Ba2MgTe2Cl2 in I4/mmm
functional: PBEsol
remark: without LO-TO splitting
ω_max(Γ): 246 cm^-1

HfMo2O8 in No. 164
functional: r2SCAN+D3(BJ)
remark: without LO-TO splitting
ω_max(Γ): 1028 cm^-1

InGaAsP in No. 115, +1.5% uniaxial strain along [001], other dimensions held
functional: HISS
remark: without LO-TO splitting
ω_max(Γ): 363 cm^-1

LaZr3N4 in No. 221
functional: LDA
remark: without LO-TO splitting
ω_max(Γ): 587 cm^-1